Computed values

crystal  space group  theory  result
Ca₅Pt₂In  I4/mcm, #140  r2SCAN meta-GGA  Bader volume averaged over Ca sites 16.3 Å³; Bader volume averaged over Pt sites 38.3 Å³; Bader volume averaged over In sites 63.5 Å³
Cu₂HfTe₂Se  C2/m, #12  r2SCAN meta-GGA  Bader volume averaged over Cu sites 14.7 Å³; Bader volume averaged over Hf sites 14.4 Å³; Bader volume averaged over Te sites 35.6 Å³; Bader volume averaged over Se sites 30.3 Å³
BiNiNpO₆  P3̄1c, #163  r2SCAN+U  Bader volume averaged over Bi sites 17.7 Å³; Bader volume averaged over Ni sites 8.8 Å³; Bader volume averaged over Np sites 13.1 Å³; Bader volume averaged over O sites 13.9 Å³
C₁₂H₁₁N₃O  P2₁, #4  r2SCAN+rVV10  Bader volume averaged over C sites 10.7 Å³; Bader volume averaged over H sites 5.7 Å³; Bader volume averaged over O sites 14.8 Å³; Bader volume averaged over N sites 12.8 Å³
Rb3Ce2ScS6  C2/m  r2SCAN+rVV10  Bader volume averaged over Rb sites 27.6 Å³; Bader volume averaged over Ce sites 20.5 Å³; Bader volume averaged over Sc sites 10.7 Å³; Bader volume averaged over S sites 33.0 Å³
C10H14N8O2  P-1  r2SCAN+rVV10  Bader volume averaged over C sites 8.3 Å³; Bader volume averaged over H sites 3.8 Å³; Bader volume averaged over O sites 17.8 Å³; Bader volume averaged over N sites 14.2 Å³
InSCl  P2₁/c, #14  r2SCAN+rVV10  Bader volume averaged over In sites 15.2 Å³; Bader volume averaged over S sites 29.1 Å³; Bader volume averaged over Cl sites 29.0 Å³
YRh2P  Cmcm  r2SCAN meta-GGA  Bader volume averaged over Y sites 14.5 Å³; Bader volume averaged over Rh sites 19.2 Å³; Bader volume averaged over P sites 15.1 Å³
CuNi₃O₆  Cmmm, #65  r2SCAN+U  Bader volume averaged over Cu sites 8.8 Å³; Bader volume averaged over Ni sites 7.9 Å³; Bader volume averaged over O sites 9.9 Å³
Zr3Ni4Ge4  Immm  r2SCAN meta-GGA  Bader volume averaged over Zr sites 13.9 Å³; Bader volume averaged over Ni sites 13.1 Å³; Bader volume averaged over Ge sites 17.7 Å³
NaAg₂PtBr₈  P2/m, #10  r2SCAN+rVV10  Bader volume averaged over Na sites 9.2 Å³; Bader volume averaged over Ag sites 19.2 Å³; Bader volume averaged over Pt sites 16.0 Å³; Bader volume averaged over Br sites 32.2 Å³
CsRb₂MgF₅  Immm, #71  r2SCAN meta-GGA  Bader volume averaged over Cs sites 33.7 Å³; Bader volume averaged over Rb sites 25.3 Å³; Bader volume averaged over Mg sites 4.6 Å³; Bader volume averaged over F sites 15.5 Å³
Ba₈NiPdAu₂  P2/m, #10  r2SCAN meta-GGA  Bader volume averaged over Ba sites 43.8 Å³; Bader volume averaged over Ni sites 45.0 Å³; Bader volume averaged over Pd sites 49.6 Å³; Bader volume averaged over Au sites 54.7 Å³
La₂Pd₂AsP  P6̄m2, #187  r2SCAN meta-GGA  Bader volume averaged over La sites 21.1 Å³; Bader volume averaged over Pd sites 21.1 Å³; Bader volume averaged over As sites 23.6 Å³; Bader volume averaged over P sites 22.8 Å³
Ni6Pt5Ga  Immm  r2SCAN meta-GGA  Bader volume averaged over Ni sites 10.2 Å³; Bader volume averaged over Pt sites 16.6 Å³; Bader volume averaged over Ga sites 10.9 Å³
Sc₃GaO  Pm3̄m, #221  r2SCAN meta-GGA  Bader volume averaged over Sc sites 12.2 Å³; Bader volume averaged over Ga sites 33.3 Å³; Bader volume averaged over O sites 11.6 Å³
Zr₂Nb₂Rh  I4/mmm, #139  r2SCAN meta-GGA  Bader volume averaged over Zr sites 15.3 Å³; Bader volume averaged over Nb sites 19.8 Å³; Bader volume averaged over Rh sites 23.1 Å³
Zr₆C₂O  Pnnm, #58  r2SCAN meta-GGA  Bader volume averaged over Zr sites 18.2 Å³; Bader volume averaged over C sites 15.3 Å³; Bader volume averaged over O sites 11.0 Å³
Gd3ONSe2  C2/m  r2SCAN meta-GGA  Bader volume averaged over Gd sites 16.8 Å³; Bader volume averaged over O sites 14.3 Å³; Bader volume averaged over N sites 17.8 Å³; Bader volume averaged over Se sites 33.8 Å³
GdCuO2  P63/mmc  r2SCAN meta-GGA  Bader volume averaged over Gd sites 15.0 Å³; Bader volume averaged over Cu sites 20.0 Å³; Bader volume averaged over O sites 14.5 Å³
Ni₂CuZn₃  P4/mmm, #123  r2SCAN meta-GGA  Bader volume averaged over Ni sites 12.0 Å³; Bader volume averaged over Cu sites 12.6 Å³; Bader volume averaged over Zn sites 11.5 Å³
Gd6CoCl10  P-1  r2SCAN+rVV10  Bader volume averaged over Gd sites 18.3 Å³; Bader volume averaged over Co sites 27.5 Å³; Bader volume averaged over Cl sites 32.4 Å³
Cs₃GaGe₂O₇  C2/c, #15  r2SCAN meta-GGA  Bader volume averaged over Cs sites 35.6 Å³; Bader volume averaged over Ga sites 8.6 Å³; Bader volume averaged over Ge sites 8.0 Å³; Bader volume averaged over O sites 17.6 Å³
Y₆NiS₅  C2/m, #12  r2SCAN meta-GGA  Bader volume averaged over Y sites 15.4 Å³; Bader volume averaged over Ni sites 28.9 Å³; Bader volume averaged over S sites 27.3 Å³